Computed values

With r²SCAN, we obtain for CoPuSb in No. 216 a conduction-band density-of-states effective mass of 23 m₀, a CB effective density of states at 300 K of 2.8e+21 per cm³, an energy separation to the next conduction band of the same spin of 0.00 eV, an energy of the opposite-spin conduction band minimum above the CBM of 0.29 eV, a hole effective mass of 0.39 m₀ and a valence-band density-of-states effective mass of 0.72 m₀. Calculations on BaSiSr in No. 62 with r²SCAN yield a conduction-band density-of-states effective mass of 0.22 m₀, a CB effective density of states at 300 K of 2.6e+18 per cm³, an E_CB2 − E_CB1 of 0.58 eV, a hole effective mass of 0.25 m₀, a valence-band density-of-states effective mass of 0.47 m₀ and a N_v at 300 K of 8.1e+18 per cm³.